Crystal  Space group  System  Method  Remark  Result
Ge1 Se6 Sn5  C2/m  neutral Sn-on-Se antisite defect (SnSe) (site 1 of 2), 36-atom simulation cell, with respect to the elemental phases  DFT (LDA)  doubtful: it includes the strain energy of another functional's geometry  formation energy 1.46 eV
Al1 Mg4 Pt5  P4/mmm  (110) surface, 8.3 Å thick film  DFT-r2SCAN  -  mean distance to the nearest neighbour 2.646 Å; distance between the film's outermost nuclei 6.714 Å; shortest distance between two atoms 2.490 Å
P4 Sb1 Y5  R-3m  (11-20) surface, 4.0 Å thick film  DFT-r2SCAN  -  electron affinity 3.30 eV
Cu1 Li2 Sn2  I41/amd  -  DFT-r2SCAN  -  volume 18.8 Å³/atom
Br3 Cl1 Pd1 Tl2  Amm2  -  PET-OMat-S (machine-learned potential)  -  bulk modulus 12 GPa
Fe4 Ni1 Pt4  I4/mmm  (100) surface, 8.1 Å thick film  DFT-HSE06  -  density of states within about 0.2 eV of the Fermi level 0.430 states/eV per atom; spin polarisation near the Fermi level -39.34 %; largest spin moment on one atom 3.434 μB
HfZr2MoC4  C2/m  -  DFT-PBEsol  -  bulk modulus 269 GPa
As1 Pd5 Pt1  P4/mmm  As-site Ga (GaAs), substitution level 1/4  DFT-PBEsol  -  density of states within about 0.4 eV of the Fermi level 0.903 states/eV per atom
Fe1 Ir5  Cm  (010) surface, 6.8 Å thick film  DFT-r2SCAN  -  work function 4.79 eV
Al1 Y3  Pm-3m  -  DFT-HSE06  doubtful: it includes the strain energy of another functional's geometry  formation energy -0.20 eV/atom
Al1 In2 P3  C2221  In-site Sn (SnIn) (site 1 of 2), substitution level 1/8  DFT-PBEsol  doubtful  substitution energy 1.00 eV
Ta3Ru  P4/mmm  Ag substituting for Ru, 1 in 8  DFT-PBEsol  -  substitution energy 2.31 eV
RhAsP  P21/c  (110) surface, 8.0 Å film  DFT-HSE06  -  work function 4.71 eV
Hf1 Pd1 Zn2  F-43m  -  MS-PBEl  doubtful: it includes the strain energy of another functional's geometry  formation energy -0.45 eV/atom
corundum-type divanadium trioxide  -  vanadium-site In (In_V), substitution level 1/16  DFT-PBEsol  doubtful  substitution energy 3.35 eV
CaRuSn  P4/nmm  (100) surface, 11.3 Å film  DFT (LDA)  -  work function 3.83 eV
Pd1 Sc2  Fd-3m  Pd-site Co (CoPd), substitution level 1/8  DFT-HSE06  doubtful: it includes the strain energy of another functional's geometry  substitution energy 2.28 eV
S1 Sb5 Sr8  I-4  -  r²SCAN+SOC  -  density of states within about 0.4 eV of the Fermi level 0.474 states/eV per atom
Si1 Ti3  Cmcm  -  r²SCAN+SOC  -  density of states within about 0.4 eV of the Fermi level 0.910 states/eV per atom
VW8Mo4  R-3m  (10-11) surface, 11.4 Å film  DFT-HSE06  -  work function 4.03 eV
YTaN2O  Pmc21  (110) surface, 6.3 Å film  DFT-PBEsol  -  electron affinity 4.03 eV
Sr1 Zn1  Pnma  (001) surface, 6.2 Å thick film  r²SCAN+D3(BJ)-ATM  doubtful  density of states within about 0.2 eV of the Fermi level 0.675 states/eV per atom
scheelite hafnium germanate  -  Ge-site Mn (MnGe), substitution level 1/4  DFT-HSE06  -  substitution energy 1.44 eV
Be2 Mg1 Te3  Cc  (010) surface, 18.9 Å thick film  HISS  -  computed band gap 3.02 eV
Ga4 P3 Sb1  P3m1  neutral missing P atom (VP) (site 3 of 3), 32 atoms/cell  PBE0  doubtful  net spin moment of the cell 0.499 μB; largest spin moment on one atom 0.095 μB
Mn3 Se4 Te2  P3m1  neutral missing Se atom (VSe) (site 1 of 4), 36 atoms/cell  rVV10  -  density of states within about 0.4 eV of the Fermi level 0.568 states/eV per atom; spin polarisation near the Fermi level 2.53 %; net spin moment of the cell 37.62 μB; largest spin moment on one atom 3.559 μB
Co5 Pd1  P-3m1  (10-10) surface, 8.8 Å thick film  DFT-HSE06  -  computed band gap 0.00 eV
S3 Se5 Sn3 V1  Pm  -  optPBE-vdW  -  density of states within about 0.4 eV of the Fermi level 0.349 states/eV per atom; spin polarisation near the Fermi level 39.79 %; largest spin moment on one atom 0.890 μB
Cu2 Pd1 Y3  P4/mmm  (110) surface, 9.7 Å thick film  DFT-r2SCAN  -  work function 3.21 eV
Sr4PdZn3  Pmm2  Ga substituting for Zn (site 3 of 3), 1 in 12  DFT-HSE06  -  density of states within about 0.4 eV of the Fermi level 0.577 states/eV per atom
tantalum(III) nitride  I41md  (110) surface, 9.2 Å thick film  DFT-PBEsol  -  electron affinity 2.84 eV
Ca3Ir4Si4  I-42m  Ag substituting for Ir, 1 in 12  TM  -  density of states within about 0.4 eV of the Fermi level 0.329 states/eV per atom